Formula  Symmetry  Functional  Result
tetragonal AlAgTi2  No. 123  r2SCAN  states at the Fermi level 0.59 per eV per atom
Ni21Sb2P6  Fm-3m  r2SCAN  interband ε2 (3 eV) 14; interband ε2 (5 eV) 6.8